Calculated properties

| compound | case | method | remark | result |
|---|---|---|---|---|
| Pt substituted at the Ni position in non-crystalline Ni60Nb40 | sample mean, one value per site | r2SCAN meta-GGA | not checked against measurements; a learned potential made the glass; only 2 sites gave a value; sites were chosen for an easy hop of the host's atom | binding energy to a neighbouring Ni vacancy (positive if they attract) 0.21 eV; barrier to hop into a neighbouring Ni vacancy 0.38 eV |
| W substituted at the Ni position in non-crystalline Ni55W45 | sample mean, one value per site | PBEsol on r2SCAN geometries | not checked against measurements; a learned potential made the glass; only 2 sites gave a value; sites were chosen for an easy hop of the host's atom | binding energy to a neighbouring Ni vacancy (positive if they attract) -0.03 eV |